DFT results

hexagonal lanthanum sesquioxide, substitutional Ge impurity at the La site (GeLa), charge -2, spin 1/2, about C1 symmetry, nucleus: La with 7 O at 2.34 to 2.88 Å and 1 Ge at 3.25 Å, 3.25 Å from the atom with the most spin / DD-PBE0 on HSE06 geometries (remark: this charge is never the stable one; the isotropic part lacks core polarization) / ¹³⁹La Fermi contact hyperfine coupling -9.03 MHz / axial component T of the ¹³⁹La A-tensor (A∥ = a_iso + 2T) 0.84 MHz